Crystal  Symmetry  Method  Energy of formation [eV per atom]
Sb3O6TeCl  Cm  r2SCAN+D3  -1.3
lithium ditungstate  Imm2  DFT (PBE)  -2.2